First-principles data

Calculations on ordered Mg0.5Zn0.5S(110) surface in I-42d (3.9 Å thick) with DFT (r2SCAN) yield an electron affinity (EA) of 2.95 eV.
With r2SCAN+rVV10, we obtain for a two-dimensional (2D) nanosheet of AgInP2Se6 in P-31c (number of layers: 4) an electron affinity (EA) of 4.60 eV.